{"compound": "LiTl2PS4", "space_group": "Fddd", "method": "r²SCAN with spin–orbit coupling", "valence spin splitting [meV]": 0.00, "valence spin splitting coefficient α [eV Å]": 0.00, "conduction spin splitting [meV]": 0.00, "conduction spin splitting coefficient α [eV Å]": 0.00}
{"compound": "Nb2Sr3Li6O11", "space_group": "Pmma", "method": "r²SCAN with spin–orbit coupling", "valence spin splitting [meV]": 0.00, "valence spin splitting coefficient α [eV Å]": 0.00, "conduction spin splitting [meV]": 0.00, "conduction spin splitting coefficient α [eV Å]": 0.00}